According to DFT-PBEsol, KCdSbBr6 (P312, trigonal) has a shear modulus (VRH average) of 4.76 GPa, an aggregate Young's modulus Y (VRH) of 12.67 GPa, a C11 of 27.00 GPa, a C12 of 15.19 GPa, a C13 of 9.02 GPa and a C33 of 10.58 GPa. At the PET-MAD-S 1.6 (machine-learned potential) level, CsNa2BiBr6 (R3, rhombohedral) shows a shear modulus (VRH average) of 4.79 GPa, an aggregate Young's modulus Y (VRH) of 12.91 GPa, a C11 of 21.82 GPa, a C12 of 12.52 GPa, a C13 of 9.89 GPa and a C33 of 19.48 GPa. At the SevenNet-l3i5 (machine-learned potential) level, ZnNi2Ga (P4/mmm, tetragonal) (remark: doubtful: it relaxed to a cell whose proportions differ from the given one's by over 8%) shows a shear modulus (VRH average) of 38.61 GPa, an aggregate Young's modulus Y (VRH) of 106.5 GPa, a C11 of 201.5 GPa, a C12 of 107.8 GPa, a C13 of 136.9 GPa and a C33 of 160.1 GPa. At the SevenNet-0 (machine-learned potential) level, MgSrPdAg (R3m) shows a shear modulus (VRH average) of 18.37 GPa, an aggregate Young's modulus Y (VRH) of 48.26 GPa, a C11 of 82.32 GPa, a C12 of 40.75 GPa, a C13 of 23.49 GPa and a C33 of 59.58 GPa.